{"compound": "CdI2", "system": "neutral cadmium vacancy in a sheet, calculated in a cell of 36 atoms", "method": "r²SCAN+rVV10", "electron affinity [eV]": 6.64}
{"compound": "Pb8S4SeTe3", "system": "nanosheet", "method": "HSE06@PBE", "remark": "doubtful", "electron affinity [eV]": 2.88}
{"compound": "BeCdHgTe3", "space_group": "Cm", "system": "(010) surface, 6.5 Å film", "method": "r2SCAN meta-GGA", "electron affinity [eV]": 3.65}
{"compound": "rhombohedral BrCsF6", "space_group": "R-3m", "system": "(11-20) slab, 14.4 Å thin film", "method": "r2SCAN meta-GGA", "electron affinity [eV]": 4.35}
{"compound": "paratellurite (O2Te)", "system": "(101) slab, 4.1 Å thin film", "method": "HISS", "electron affinity [eV]": 3.23}
{"compound": "trigonal AsIn4PSb2", "space_group": "P3m1", "system": "(11-20) slab, 11.0 Å thin film", "method": "HISS+SOC", "electron affinity [eV]": 3.83}
{"compound": "rhombohedral GeSeSnTe", "space_group": "R3m", "system": "(11-20) slab, 4.2 Å thin film", "method": "DFT (PBEsol)", "electron affinity [eV]": 3.93}
{"compound": "monoclinic NbO6ScSr2", "space_group": "P21/c", "system": "(010) slab, 5.7 Å thin film", "method": "optPBE-vdW", "electron affinity [eV]": 2.22}
{"compound": "triclinic Br3K", "space_group": "P-1", "system": "(001) slab, 14.0 Å thin film", "method": "DFT (PBEsol)", "electron affinity [eV]": 4.24}
{"compound": "rhombohedral ordered Ga0.5Al0.5Bi", "space_group": "R3m", "system": "(11-20) slab, 4.5 Å thin film", "method": "HISS", "electron affinity [eV]": 3.58}
{"compound": "RbLuO2", "space_group": "P63/mmc", "system": "(11-20) surface, 6.8 Å film", "method": "HSE06 hybrid DFT", "electron affinity [eV]": 0.81}
{"compound": "ZrSn2S6", "space_group": "P-31m", "system": "sheet, 3 layers", "method": "mTASK", "electron affinity [eV]": 5.36}
{"compound": "monoclinic O5V2", "space_group": "P21/c", "system": "nanosheet, N = 2 layers", "lab value": "O5V2 (Pmmn): electron affinity 6.46 eV", "method": "LDA+U", "electron affinity [eV]": 6.28}
{"compound": "rhombohedral Al4As3GaN2", "space_group": "R3m", "system": "(11-20) slab, 5.5 Å thin film", "method": "HISS", "remark": "doubtful: the cells may differ in a second way, such as a distortion that only some of them made, so their differences needn't come from the stated change", "electron affinity [eV]": 4.31}
{"compound": "tetragonal BeCN2", "space_group": "I-42d", "system": "(110) slab, 13.6 Å thin film", "method": "DFT (PBEsol)", "electron affinity [eV]": 2.50}
{"compound": "InGa2P2Sb", "space_group": "Imm2", "system": "(010) surface, 10.3 Å film", "method": "optB88-vdW", "electron affinity [eV]": 4.28}
{"compound": "InP", "space_group": "P42/mnm", "system": "(100) surface, 14.3 Å film", "lab value": "InP (F-43m): electron affinity 4.3 eV ((100) face, cleaned and annealed surface, UV photoemission)", "method": "HSE06 hybrid DFT", "electron affinity [eV]": 3.93}
{"compound": "Hf2S3Se", "space_group": "P-3m1", "system": "sheet, 2 layers", "method": "rev-vdW-DF2", "electron affinity [eV]": 5.42}
{"compound": "tetragonal Ag2BeS4Sn", "space_group": "I-42m", "system": "(100) slab, 10.5 Å thin film", "method": "mBEEF", "electron affinity [eV]": 4.60}
{"compound": "Se6Sn2Te", "system": "neutral tellurium-on-tin antisite in a sheet, calculated in a cell of 27 atoms", "method": "DFT (PBEsol)", "electron affinity [eV]": 4.98}
{"compound": "rhombohedral ordered Ga0.8Al0.2P", "space_group": "R3m", "system": "(11-20) slab, 7.7 Å thin film", "method": "DFT (PBEsol)", "electron affinity [eV]": 4.30}
{"compound": "gamma-CuI", "system": "(110) slab, 8.4 Å thin film", "lab value": "CuI (F-43m): electron affinity 3 eV", "method": "r2SCAN meta-GGA", "electron affinity [eV]": 2.69}
{"compound": "AlInO3", "system": "(100)-oriented slab, thickness: approx. 10 Å, indexing: ordered cell, substitution: S for outermost O", "method": "DFT (PBEsol)", "electron affinity [eV]": 4.92}
{"compound": "orthorhombic-I HfO2", "system": "(010) slab, 5.0 Å thin film", "lab value": "HfO2 (phase not stated): electron affinity 2.5 eV", "method": "HSE06 hybrid DFT", "electron affinity [eV]": 2.81}